1. Ba6Mg7F26 (space group Immm): r2SCAN number of electrons in occupied 5p states per Ba atom 5.9, centroid of the occupied Ba 5p PDOS (E_VBM = 0) -8.52 eV, number of electrons in occupied 2p states per F atom 5.8, centroid of the occupied F 2p PDOS (E_VBM = 0) -1.38 eV
2. Sr2CoHfO6 (space group P4/mmm): r2SCAN+U number of electrons in occupied 3d states per Co atom 6.7, mean energy of the filled cobalt 3d states measured from the Fermi level -5.45 eV, number of electrons in occupied 5d states per Hf atom 1.8, mean energy of the filled hafnium 5d states measured from the Fermi level -3.81 eV, number of electrons in occupied 2p states per O atom 5.1, mean energy of the filled oxygen 2p states measured from the Fermi level -2.61 eV
3. CsN₃O₄ (space group Pca2₁, no. 29): r2SCAN number of electrons in occupied 5p states per Cs atom 6.0, centroid of the occupied Cs 5p PDOS (E_VBM = 0) -5.46 eV, number of electrons in occupied 2p states per N atom 2.2, centroid of the occupied N 2p PDOS (E_VBM = 0) -4.99 eV, number of electrons in occupied 2p states per O atom 4.4, centroid of the occupied O 2p PDOS (E_VBM = 0) -2.71 eV
4. Al₂AuPtTi₂ (space group P-6m2, no. 187): r2SCAN number of electrons in occupied 3p states per Al atom 2.6, mean energy of the filled aluminum 3p states measured from the Fermi level -3.53 eV
5. GaZnNb₄ (space group P4/mcc, no. 124): r2SCAN number of electrons in occupied 4p states per Ga atom 2.4, mean energy of the filled gallium 4p states measured from the Fermi level -2.85 eV
6. Sr3InAs3 (space group Pnma): r2SCAN+rVV10 number of electrons in occupied 5s states per In atom 1.1, centroid of the occupied In 5s PDOS (E_VBM = 0) -6.15 eV, number of electrons in occupied 5p states per In atom 1.9, number of electrons in occupied 4s states per As atom 1.7, centroid of the occupied As 4s PDOS (E_VBM = 0) -9.87 eV, number of electrons in occupied 4p states per As atom 4.5
7. PdCoYSi₂ (space group I-4m2, no. 119): r2SCAN number of electrons in occupied 3p states per Si atom 3.0, mean energy of the filled silicon 3p states measured from the Fermi level -3.68 eV
8. Sr₂Rb₂TeO₆ (space group C2/m, no. 12): r2SCAN number of electrons in occupied 4p states per Rb atom 6.0, centroid of the occupied Rb 4p PDOS (E_VBM = 0) -10.04 eV, number of electrons in occupied 5s states per Te atom 0.7, centroid of the occupied Te 5s PDOS (E_VBM = 0) -8.44 eV, number of electrons in occupied 5p states per Te atom 1.3, centroid of the occupied Te 5p PDOS (E_VBM = 0) -4.42 eV
9. Ga₁₆Co₃Zr₄ (space group P4/mmm, no. 123): r2SCAN number of electrons in occupied 4p states per Ga atom 2.1, mean energy of the filled gallium 4p states measured from the Fermi level -4.35 eV
10. La4Si7 (space group C2/m): r2SCAN number of electrons in occupied 5d states per La atom 2.2, mean energy of the filled lanthanum 5d states measured from the Fermi level -2.60 eV, number of electrons in occupied 4f states per La atom 0.2, mean energy of the filled lanthanum 4f states measured from the Fermi level -1.77 eV, number of electrons in occupied 3p states per Si atom 2.8, mean energy of the filled silicon 3p states measured from the Fermi level -3.51 eV
11. K₁₀O₃Br₄ (space group I4/mmm, no. 139): r2SCAN+rVV10 number of electrons in occupied 3p states per K atom 6.0, centroid of the occupied K 3p PDOS (E_VBM = 0) -14.08 eV, number of electrons in occupied 2p states per O atom 5.4, centroid of the occupied O 2p PDOS (E_VBM = 0) -0.52 eV, number of electrons in occupied 4p states per Br atom 5.7, centroid of the occupied Br 4p PDOS (E_VBM = 0) -4.08 eV
12. Co2(TeO3)F2 (space group Pnma): r2SCAN+U number of electrons in occupied 2p states per O atom 5.1, centroid of the occupied O 2p PDOS (E_VBM = 0) -3.20 eV, number of electrons in occupied 2p states per F atom 5.7, centroid of the occupied F 2p PDOS (E_VBM = 0) -4.32 eV